Calculated properties

Formula & Space group & System & Method & Remark & p-type PF_max (averaged over directions, model fitted to full electron-phonon matrix elements) [μW/(cm K²)] \\
\hline
Ba$_2$PCl & R$\bar{3}$m & carriers: holes & a model fitted to full electron-phonon transport (PBEsol, on bands fitted to HSE06's, with spin-orbit coupling) & not converged & 2.3 \\